Formula  Space group  Method  Average volume per atom [Å^3/atom]
LiCu2I3  Cmc2_1  r2SCAN+rVV10  28.4